Calculated properties

Crystal & Space group & Functional & Result \\
\hline
monoclinic AgIn$_5$Te$_8$ & C2, No. 5 & r2SCAN+rVV10 & hole effective mass at 7 degrees from the direction perpendicular to the bc plane 0.35 m₀; b-axis hole effective mass 0.72 m₀; hole mass 7° off the c-axis 0.97 m₀ \\
orthorhombic Nb$_2$NiB$_2$ & Cmmm, No. 65 & r²SCAN & computed energy gap 0.00 eV \\
tetragonal La$_2$Ni$_4$AgSb$_3$ & P$\bar{4}$m2, No. 115 & r²SCAN & principal component of the electric field gradient at the lanthanum site -0.87 ×10²¹ V/m²; quadrupole asymmetry parameter for lanthanum 0.87; abs(C$_Q$) for La 4.36 MHz; max. NQR freq. (La) 0.858 MHz; principal component of the electric field gradient at the silver site 6.69 ×10²¹ V/m²; quadrupole asymmetry parameter for silver 0.00 \\
hexagonal Y$_3$Rh$_2$PtZn$_3$ & P$\bar{6}$2m, No. 189 & r²SCAN & real permittivity ε′ at 633 nm -2.5; imaginary dielectric function ε$_2$(633 nm) 18 \\